DFT results

SrCd₅O₆ (C2/m)
functional: MACE-MPA-0+D3(BJ) (machine-learned potential)
VRH shear modulus G: 43.39 GPa
VRH Young's modulus: 115.6 GPa
highest Γ-point phonon frequency of the simulation cell: 443.8 cm⁻¹
Voigt-Reuss-Hill Poisson ratio ν_VRH: 0.332
speed of sound (longitudinal, polycrystalline): 4.807 km s⁻¹
transverse sound velocity vt of the polycrystalline aggregate: 2.409 km s⁻¹

Hf2Ti3ZrN6 (P-3m1)
functional: PET-MAD-S 1.6 (machine-learned potential)
VRH shear modulus G: 143.7 GPa
VRH Young's modulus: 357.0 GPa
second-order elastic constant C11: 405.9 GPa
second-order elastic constant C12: 120.9 GPa
second-order elastic constant C13: 160.2 GPa
second-order elastic constant C33: 384.8 GPa

In5AlSb3As3 (P3m1)
functional: PBEsol
VRH shear modulus G: 23.28 GPa
VRH Young's modulus: 60.38 GPa
second-order elastic constant C11: 83.65 GPa
second-order elastic constant C12: 34.19 GPa
second-order elastic constant C13: 28.81 GPa
second-order elastic constant C33: 94.60 GPa

SrSn₃Se₄ (Pm3̄m)
functional: LDA
VRH shear modulus G: 28.49 GPa
VRH Young's modulus: 73.54 GPa
highest Γ-point phonon frequency of the simulation cell: 187.9 cm⁻¹
Voigt-Reuss-Hill Poisson ratio ν_VRH: 0.291
speed of sound (longitudinal, polycrystalline): 4.034 km s⁻¹
transverse sound velocity vt of the polycrystalline aggregate: 2.191 km s⁻¹

BeAu₂SiTe₄ (I4̄)
functional: PET-OMat-S (machine-learned potential)
VRH shear modulus G: 20.49 GPa
VRH Young's modulus: 54.29 GPa
second-order elastic constant C11: 72.41 GPa
second-order elastic constant C12: 42.42 GPa
second-order elastic constant C13: 43.64 GPa
second-order elastic constant C33: 61.76 GPa

ordered WSe₁.₅Te₀.₅ (P6̄m2)
functional: r2SCAN+D3(BJ)
VRH shear modulus G: 38.05 GPa
VRH Young's modulus: 91.26 GPa
second-order elastic constant C11: 188.7 GPa
second-order elastic constant C12: 37.14 GPa
second-order elastic constant C13: 11.05 GPa

MgLa₃O (Pm3̄m)
functional: PBEsol
VRH shear modulus G: 34.42 GPa
VRH Young's modulus: 87.03 GPa
second-order elastic constant C11: 110.7 GPa
second-order elastic constant C12: 36.90 GPa
second-order elastic constant C44: 32.85 GPa
Voigt-Reuss-Hill Poisson ratio ν_VRH: 0.264

RbNaZn2As2 (P-3m1)
functional: GAM
VRH shear modulus G: 18.35 GPa
VRH Young's modulus: 44.59 GPa
second-order elastic constant C11: 86.23 GPa
second-order elastic constant C12: 22.67 GPa
second-order elastic constant C13: 6.65 GPa